Calculated properties

We ran PBEsol on LaCuGa2Al4 (P4/mmm) (in the LaAuGa2Al4 lattice) and found that its theoretical energy band gap is 0.0 eV.